Simulation summary

sphalerite-type CdSe, uniaxial strain ∥ [111]: -2.4% by WC → calculated smallest direct gap 0.353 eV [experimental value: unstrained CdSe (zincblende, F-43m): band gap 1.7 eV (300 K)]
tetragonal Ag1 B1 Ge1 O4 in I4̄, No. 82 by hybrid DFT (HSE06) → calculated smallest direct gap 4.407 eV
triclinic Br1 Cl3 I8 in P1, No. 1 by mTASK → calculated smallest direct gap 2.171 eV
KAsF6 in R-3, +3% uniaxial strain along [0001] by hybrid DFT (HSE06) → calculated smallest direct gap 8.132 eV
triclinic Au1 Ga1 Te2 in P1, No. 1, under biaxial strain of +1% in the (001) plane by r2SCAN+D3(BJ) → calculated smallest direct gap 0.970 eV
tetragonal Cl1 I1 Li2 in I4̄2d, No. 122, under biaxial strain of +3% in the (001) plane by hybrid DFT (HSE06) → calculated smallest direct gap 5.428 eV
orthorhombic O4 Zn2 Zr1 in Pbam, No. 55 by M06 → calculated smallest direct gap 5.148 eV
MgNbVO2F8 in Cm by GW (G0W0 from r2SCAN) → calculated smallest direct gap 6.811 eV
tetragonal Mg2 S1 Se1 in P4̄m2, No. 115, uniaxial strain ∥ [001]: -1.2% by DFT (LDA) → calculated smallest direct gap 2.753 eV
orthorhombic S2 Sc2 Te1 in Immm, No. 71, under biaxial strain of +4.5% in the (100) plane by evGW0@PBEsol → calculated smallest direct gap 2.758 eV
monoclinic Al3 In1 N3 P1 in Pm, No. 6, under biaxial strain of -1.5% in the (001) plane by r2SCANh → calculated smallest direct gap 0.710 eV
tetragonal Ge2 Mg1 P4 Zn1 in I4̄, No. 82 by HSE12s → calculated smallest direct gap 2.058 eV